[r2SCAN+rVV10] rock-salt muriate of potash: shear modulus = 11 GPa, Young's modulus = 28 GPa; vs experiment: shear modulus = 9.3 GPa, Young's modulus = 25 GPa (cubic, 293 K, polycrystal average from single-crystal data)